Calculated properties

compound; space group; system; method; Γ_4ph/Γ_total of heat-carrying phonons at 300 K (r2SCAN, BTE) [%]; Λ at κ_cum/κL = 0.5 (r2SCAN phonon BTE, 300 K) [nm]
CrB-type AlHf; -; temperature: 300; r2SCAN; 21.0; 86.1
ilmenite-type TiCoO3; -; temperature: 300; r2SCAN; 5.6; 49.3
La5BaTe8; I-4, no. 82; temperature: 300; r2SCAN+rVV10; 8.0; 10.4
L12 Al3Dy; -; temperature: 300; r2SCAN; 5.8; 62.0
GaHgCuTe3; Cm, no. 8; temperature: 300; r2SCAN+rVV10; 24.7; 77.1